{"compound": "K3Ge", "space_group": "P1, No. 1", "system": "wavelength: 555, thickness: 200", "method": "r²SCAN, from the optical spectrum", "intraband plasma frequency [eV]": 1.71}
{"compound": "AlGaCu2Se4", "space_group": "I-4, No. 82", "method": "DFT-HSE06", "computed bandgap [eV]": 1.78, "measured": "CuAl0.5Ga0.5Se2 (alloy): band gap 2.21 eV (single crystal, 10 K, from A exciton series, wavelength-modulated reflectivity)"}
{"compound": "Ru2W", "space_group": "Pnma, No. 62", "method": "DFT-r2SCAN", "volume [Å³ per atom]": 14.3}
{"compound": "AlZn2O2N", "space_group": "Cmc21, No. 36", "method": "DFT-HSE06", "highest principal lattice thermal conductivity at 300 K from the Peierls–Boltzmann equation with the HSE06 hybrid functional [W/mK]": 26.83}
{"compound": "SiP2S6", "space_group": "R3, No. 146", "method": "r²SCAN+rVV10", "computed bandgap [eV]": 1.93}
{"compound": "SnAl2O5", "space_group": "Cmcm, No. 63", "method": "DFT-r2SCAN", "volume [Å³ per atom]": 10.9}
{"compound": "LiFeSi2", "space_group": "Fm-3m", "method": "DFT-r2SCAN", "G [GPa]": 82, "Young's modulus of elasticity [GPa]": 210}
{"compound": "Pb8S11", "space_group": "C2, No. 5", "system": "temperature: 300, bands: hse06, carriers: holes, doping: 19", "method": "r²SCAN's bands fitted to HSE06's (with spin-orbit coupling)", "SOC-included HSE06 gap of the input bands [eV]": 0.74}
{"compound": "Ir6Ga2B", "space_group": "Fm-3m", "method": "r²SCAN+rVV10", "G [GPa]": 120, "Young's modulus of elasticity [GPa]": 318}
{"compound": "Pr23Ir7Tl4", "space_group": "P63mc", "method": "DFT-r2SCAN", "ρ [g cm⁻³]": 8.87, "energy above the convex hull of competing phases [meV/atom]": 5, "N(E_F) [per eV per atom]": 0.86}
{"compound": "PbDy3B", "space_group": "Pm-3m, No. 221", "method": "r²SCAN, with independent particles", "imaginary part of the film's refractive index at 365 nm": 3.27, "film n at 365 nm": 3.36}
{"compound": "GaScAs2", "space_group": "Pmc21, No. 26", "method": "DD-r²SCANH with spin-orbit coupling", "computed bandgap [eV]": 1.45}
{"compound": "In11Nb2S4", "space_group": "P-3m1, No. 164", "system": "spin-orbit: if heavy", "method": "DFT-r2SCAN", "phonon-limited resistivity at 300 K along the most conductive direction (r2SCAN, with any spin-orbit correction) [μΩ-cm]": 27.80, "resistivity along the most resistive direction divided by that along the least resistive (r²SCAN, any spin-orbit correction included)": 15.29, "Ziman resistivity ρ_e-ph at T = 77 K (r²SCAN plus SOC correction, if any) [μΩ-cm]": 8.90, "temperature coefficient of the phonon-limited resistivity at 300 K (r2SCAN, with any spin-orbit correction) [% per K]": 0.345, "electron transport relaxation time τ_tr at 300 K (Drude model, r2SCAN, incl. any SOC correction) [fs]": 4.3, "unscreened free-carrier plasma energy (r2SCAN meta-GGA, any SOC correction included) [eV]": 5.32}
{"compound": "Be4Ba3Si4B4O21", "space_group": "Pmn21, No. 31", "method": "DFT-r2SCAN", "remark": "without LO-TO splitting", "highest-frequency Γ mode without LO–TO splitting [cm⁻¹]": 1408}
{"compound": "Mo3Y2O12", "space_group": "C2/c, No. 15", "system": "temperature: 300, mass of: Mo, mass: 183.8", "method": "Boltzmann equation in r²SCAN, with Mo's mass set to 183.8", "directionally averaged κ_L at 300 K from the r2SCAN phonon BTE with one element's mass altered [W/mK]": 1.15, "r2SCAN Boltzmann-transport lattice thermal conductivity κ_l along the best-conducting direction at 300 K after mass substitution on one element [W/mK]": 1.22, "lattice thermal conductivity along the least conductive direction at 300 K (BTE, r2SCAN, one element's atomic mass modified) [W/mK]": 1.05, "ratio of maximum to minimum directional lattice thermal conductivity at 300 K from the Boltzmann transport equation with r2SCAN and an altered atomic mass for one element": 1.17, "isotopically pure average lattice thermal conductivity at 300 K (r2SCAN, BTE, one element's mass changed) [W/mK]": 1.16, "mean relative phonon linewidth at 300 K (BTE, r2SCAN, one element's mass changed) [%]": 4.69}
{"compound": "Ba2SrCa2Ge2N6", "space_group": "C2/c", "method": "r²SCANh", "formation energy [eV atom⁻¹]": -0.85}
{"compound": "Be2B2O5", "space_group": "Cc, No. 9", "method": "TASK", "computed min. direct gap minus E_g (TASK mGGA) [eV]": 0.02}
{"compound": "BiY3OF10", "space_group": "Pm, No. 6", "method": "DFT-r2SCAN", "total magnetic moment per atom [Bohr magnetons per atom]": 0.00}
{"compound": "V2PdSe6", "space_group": "C2/m, No. 12", "system": "(40-1) facet", "method": "r²SCAN+rVV10", "vacuum work function [eV]": 5.44}
{"compound": "Bi4Cu3La3", "space_group": "I-43d, No. 220", "method": "HSEsol", "total magnetic moment per atom [Bohr magnetons per atom]": 0.00}
{"compound": "TaTi2N3", "space_group": "Immm, No. 71", "method": "DFT-r2SCAN", "computed bandgap [eV]": 0.00}
{"compound": "InAs2Se6", "space_group": "C2/c, No. 15", "system": "(10-1) facet", "method": "r²SCAN+rVV10", "vacuum work function [eV]": 5.75}
{"compound": "SnPtO4", "space_group": "Pmn21, No. 31", "method": "DFT-r2SCAN", "ρ [g cm⁻³]": 9.16, "energy above the convex hull of competing phases [meV/atom]": 15, "atomization energy per atom [eV atom⁻¹]": 4.62}
{"compound": "Na7CsBr2", "space_group": "P4/mmm, No. 123", "system": "(001) facet", "method": "r²SCAN+rVV10", "vacuum work function [eV]": 2.15}
{"compound": "InZn2PSe2", "space_group": "Imm2, No. 44", "method": "r²SCAN+rVV10", "ρ [g cm⁻³]": 5.11, "energy above the convex hull of competing phases [meV/atom]": 34, "atomization energy per atom [eV atom⁻¹]": 3.13}
{"compound": "MgSb3Te2", "space_group": "P-3m1", "method": "r²SCAN+rVV10", "ρ [g cm⁻³]": 6.18, "energy above the convex hull of competing phases [meV/atom]": 159, "atomization energy per atom [eV atom⁻¹]": 2.75, "N(E_F) [per eV per atom]": 0.52}
{"compound": "Be4Hf3LuGe4", "space_group": "Fmm2, No. 42", "method": "DFT-r2SCAN", "G [GPa]": 109, "Young's modulus of elasticity [GPa]": 257}
{"compound": "GaAlN2", "space_group": "I-42d", "method": "DFT-r2SCAN", "ρ [g cm⁻³]": 4.75, "energy above the convex hull of competing phases [meV/atom]": 14, "atomization energy per atom [eV atom⁻¹]": 5.13}
{"compound": "Ag5Pt2H4", "space_group": "I4/mmm, No. 139", "method": "r²SCAN+D4", "formation energy [eV atom⁻¹]": 0.10}
{"compound": "Sc5Se4S2", "space_group": "C2/m, No. 12", "method": "DFT-r2SCAN", "volume [Å³ per atom]": 20.9}
{"compound": "BaAs2O6", "space_group": "P-31m, No. 162", "method": "DD-RSH-CAM with spin-orbit coupling", "computed DD-RSH-CAM direct–fundamental gap difference E_g,dir − E_g [eV]": 0.25}
{"compound": "Ga8Bi3Sb5", "space_group": "P1", "method": "Meep, on r²SCAN+rVV10", "remark": "a lower bound", "extinction ratio of the wire grid at 365 nm [dB]": 67.6}